Calculated properties

Calculations on In$_4$CuAg (I422) with PBEsol yield a lattice parameter a of 6.723 Å, a lattice constant c of 5.417 Å, a ρ of 8.556 g/cm3, a mean NN distance of 2.817 Å and a mean bond length at the Cu site for 10-fold coordination of 2.839 Å.
Calculations on a (001) film of HfZrO4 (about 7 Å thick ({100} on the underlying tetragonal axes)) with HSE06 yield a calculated E$_g$ of 5.2 eV.
With PET-OMat-S (machine-learned potential), we obtain for a Zn$_\text{In}$ center (next to 1 As and 3 Sb) in AlIn$_2$AsSb$_2$ (P3m1) (substitution level 1/8) a substitution energy of 0.2 eV.
Calculations on the (100) surface of beta-Ga2O3 (C2/m) (17.9 Å film) with r2SCAN yield a mean NN distance of 1.868 Å, a height difference between the highest and lowest nuclei in the film of 16.04 Å and a minimum interatomic distance of 1.830 Å.
With AM05, we obtain for the NiVSi (110) surface (F$\bar{4}$3m) (3.8 Å thin film) a total magnetic moment per atom of 0.3 Bohr magnetons per atom.
With SevenNet-0 (machine-learned potential), we obtain for the SnCuNi$_2$ (100) surface (Ama2) (8.5 Å thin film) a specific surface energy of 1.1 J/m2.
With r2SCAN, we obtain for a 2D sheet of SiH (P$\bar{3}$m1) (number of layers: 1) a valence band maximum below the vacuum level of 5.3 eV.
Measurements on Te (P3121) find a band gap of 0.34 eV (300 K). With HSE06+D3(BJ), we obtain for trigonal Te a calculated E$_g$ of 0.6 eV.